Simulation summary

crystal, case, theory, remark, r(F-Hf) [angstrom], F(surface)-Mg(adsorbate) bond distance [angstrom]
fluorinated m-HfO₂(1̄11) at a coverage of 18.3 F atoms nm⁻², "surface F atom (bonded to Hf, and to Mg of the adsorbate; 0.1 Å above the adsorbate-free surface's top heavy atom) beside intact adsorbed MgCp2, θ = 0.76 nm⁻²", r2SCAN+rVV10, "the surface is metastable, as it has a lower form; partly dissociated, with a bond stretched by over 18%; a bond of the surface opens", 2.03, 1.92